When an O atom (bonded to 1 Ga and 2 Zn; 3.52 Å from the defect) at interstitial H (charge +1; as a hydroxyl; nearest metals Ga at 2.4 Å, Zn at 2.7 Å, Ga at 2.8 Å, Zn at 2.8 Å and Ga at 3.4 Å) in gallium zinc oxide (amorphous, 1 Ga per 1 Zn) is calculated with HSE06 on r2SCAN geometries (remark: such values missed their lab check; a learned potential made the glass; the sign means little, as η is near 1), the ¹⁷O quadrupole coupling C_Q (eQV_zz/h) is 3.94 MHz.

When interstitial F at the coincidence interface of tetragonal MoSi2(110) with N-terminated wurtzite AlN(000-1) (Γ = 1/0.71 atoms/nm², 4:9 interface supercell, twisted by 0.1°, AlN lattice strained -2.8% and -3.1%) is calculated with RPBE (remark: not checked against measurements; an idealized interface, with no sites tried inside the AlN), the segregation energy of the most favorable segregation site, with respect to an interstitial site in bulk MoSi2 (negative for binding) is -5.41 eV.